DFT results

Q: What does DFT (r2SCAN) give for Cr5SiB2 (space group I4/mcm)?
A: The intermediate principal plasma energy normalized to the largest is 1, the total solar absorptance of a smooth, flat surface is 45 %, the luminous transmittance in daylight (10 nm film) is 20 %, the negative of the ratio of the real to the imaginary part of the permittivity at 350 nm is 0.00, the reflectance at 350 nm is 48 % and the polarization contrast in reflectance at 350 nm is 4 points.